{"formula": "Ir(111), with a quarter layer of O in fcc hollows (2×2)", "case": "Cl atom (bonded to Ir of the surface) of reacted MoCl5 (split into Cl4Mo (on Ir and O) and Cl (on Ir)), coverage 0.98 per nm²", "xc": "r2SCAN+rVV10", "remark": "other products may be lower", "Cl(adsorbate)-Ir(surface) bond distance [angstrom]": 2.29, "vertical distance above the highest heavy atom of the adsorbate-free surface [angstrom]": 1.1}